DFT results

Calculations on Li2SiWO6 (R3) with PET-OMat-S (machine-learned potential) yield an elastic constant C44 of 14.09 GPa, a Poisson's ratio (Hill average) of 0.310, a longitudinal speed of sound in a polycrystal of 5.252 km/s, a transverse speed of sound in a polycrystal of 2.756 km/s and an elastic Debye temperature of 423.4 K.